DFT results

orthorhombic intermetallic Ba6Zn2HgIn3 in Immm; r²SCAN; average DOS within approximately ±0.4 eV of the Fermi level: 0.738 states/eV per atom; shear modulus (VRH average): 14.74 GPa; Young's modulus E in the Hill approximation: 36.77 GPa; highest Γ-point phonon frequency of the simulation cell: 93.21 cm-1; mixing energy relative to Ba2ZnIn and Ba2HgIn in the Fm-3m structure: -0.052 meV per atom; Poisson's ratio ν_H in the Hill approximation: 0.247
orthorhombic Ge2 N8 Si3 Zr1 in Imm2, C_N defect (next to 1 Ge and 3 Si), 1 in every 16 substituted; GGA-PBEsol; ΔE_sub: 3.42 eV
ordered ScOCl0.5Br0.5, Te_Br defect in a sheet, 1 in every 4 substituted; r²SCAN (remark: doubtful); conduction band minimum below the vacuum level: 6.00 eV
trigonal Cl6 Pb1 Rb1 Sb1 in P312, neutral Pb_Cl defect, calculated in a cell of 27 atoms; DD-RSH-CAM; calculated HOMO-LUMO gap: 2.829 eV; cell spin magnetic moment: 1 μB; maximum local spin moment: 0.532 μB
monoclinic magnesium cadmium zinc telluride (MgCdZnTe3) in Cm, (0 1 0)-oriented surface, film thickness 4.5 Å; GGA-PBEsol; calculated E_g^dir: 2.382 eV
orthorhombic tantalum tungsten carbide (Ta3W2C5) in Immm, (0 1 0)-oriented surface, film thickness 8.8 Å; BEEF-vdW (remark: doubtful: it includes the strain energy of another functional's geometry); surface energy γ: 1.37 J/m²
monoclinic Pt1 S3 Si1 in C2/m; r2SCAN+rVV10; ΔE_f: -0.69 eV atom⁻¹
cubic barium osmium hydride (Ba2OsH6) in Fm-3m, (1 1 1)-oriented surface, film thickness 4.6 Å; rVV10 (remark: doubtful: it includes the strain energy of another functional's geometry); surface energy γ: 0.53 J/m²
lithium niobate-type MgTiO3; r²SCAN; ΔE_f: -3.22 eV atom⁻¹; vs experiment: MgTiO3 (geikielite, rhombohedral, R-3): formation enthalpy -3.2601 eV/atom (298 K)
Ba2CdH6 in I4/mmm, neutral Cd-on-Ba antisite, 36-atom cell, from the pure elements; PBEsol+D3(BJ) (remark: doubtful: it includes the strain energy of another functional's geometry); energy of formation: 3.38 eV
monoclinic Cs1 H3 Li2 O3 in P2_1/m, P_O defect (site 2 of 3), with 16.7% phosphorus; evGW0@r2SCAN; calculated HOMO-LUMO gap: 3.210 eV
tetragonal gadolinium manganese silicide (GdMnSi) in P4/nmm; HSE; average DOS within approximately ±0.4 eV of the Fermi level: 0.460 states/eV per atom; DOS spin polarization near E_F: -18.75 %; maximum local spin moment: 7.332 μB
CuPN2 in I-42d, Fe substituting for Cu, 1 in 8; r2SCAN+rVV10; cell spin magnetic moment: 3 μB; maximum local spin moment: 2.564 μB
rhombohedral intermetallic Ba6PtAu2Zn in R3, neutral Vac_Au defect (next to 6 Ba and 1 Pt), 30-atom host supercell, chemical potentials taken from the elemental phases; HSE (remark: doubtful: it includes the strain energy of another functional's geometry); energy of formation: 1.19 eV
orthorhombic zirconium hafnium sulfide (ZrHf2S) in Cmcm; mBEEF; cell volume per atom: 18.5 A^3/atom
Au8Ag3Al2 in Cmmm, (010) surface, 14.9 Å film; HSE (remark: doubtful); E_vac − E_F: 4.28 eV
cubic hafnium ruthenium carbide (HfRu3C) in Pm-3m, Ta_Hf defect, 1 in every 8 substituted; GGA-PBEsol; ΔE_sub: 1.00 eV
ZnCuAl4O8 in F-43m; PBEsol+DMFT; largest long-lived d-shell local moment in the paramagnetic state: 0.947 μB; largest instantaneous d-shell magnetic moment: 0.975 μB
MoNi2Zn, (110) film, about 7 Å thick, with W for the outermost Mo; BEEF-vdW; E_vac − E_F: 4.70 eV
Ca2PdAl3 in P63/mmc, (10-10) surface, 9.7 Å film; r²SCAN; surface energy γ: 0.90 J/m²
hexagonal calcium scandium boride (CaScB4) in P6/mmm; WC; average DOS within approximately ±0.4 eV of the Fermi level: 0.254 states/eV per atom
rhombohedral magnesium indium vanadium oxide (Mg2InVO6) in R3, neutral vanadium on the In site, calculated in a cell of 40 atoms; GGA-PBEsol; avg. 1NN radial relaxation around the defect (+ outward, − inward): -0.345 Å; maximum atomic displacement in the host lattice: 0.352 Å
cubic intermetallic Ir2ZnAl in Fm-3m, (1 1 0)-oriented surface, film thickness 8.5 Å; PET-OMat-S (machine-learned potential); surface energy γ: 1.92 J/m²
double perovskite Ca2CrSbO6; r²SCAN (remark: doubtful); directional harmonic mean hole mass ⟨1/m_h*⟩⁻¹: 2.415 m0